When an ultrathin sheet of 1T'-molybdenum ditelluride (1L) is calculated with DFT-LDA, the electronic density of states near the Fermi level (within about 0.2 eV) is 0.262 states/eV per atom. We ran GGA-PBEsol on the (001) surface plane of orthorhombic Ta$_{2}$NbC$_{3}$ (space group Immm, No. 71) (19.0 Å thin film) and found that its electronic density of states near the Fermi level (within about 0.2 eV) is 0.369 states/eV per atom. When the (010) surface plane of orthorhombic WMoGeSi$_{3}$ (space group Amm2, No. 38) (9.2 Å thin film) is calculated with r2SCAN meta-GGA (remark: doubtful), the electronic density of states near the Fermi level (within about 0.2 eV) is 0.447 states/eV per atom. We ran PW91 on the (001) surface plane of rock-salt indium(III) nitride (9.3 Å thin film) (remark: doubtful) and found that its electronic density of states near the Fermi level (within about 0.2 eV) is 0.064 states/eV per atom.